Within r2SCAN+rVV10, the Wulff shape of non-polar orthorhombic (Pbcn) ZrO2 (with water at a chemical potential of -1.0 eV from a free molecule's energy at 0 K, built from the faces (001), (010), (011), (100), (101), (110), (111)) (remark: not checked against measurements; the Pbcn crystal isn't quite a minimum) is found to have a (010) facet area fraction of 2 %.